formula; space group; functional; electrons per atom (filled shells, W 5d); band centre from the Fermi level (filled shells, W 5d) [eV]; electrons per atom (filled shells, Pt 5d); band centre from the Fermi level (filled shells, Pt 5d) [eV]; electrons per atom (filled shells, Zn 3d); band centre from the Fermi level (filled shells, Zn 3d) [eV]
WPt8Zn2; C2/m; r²SCAN; 4.8; -3.75; 9.0; -3.58; 10; -7.31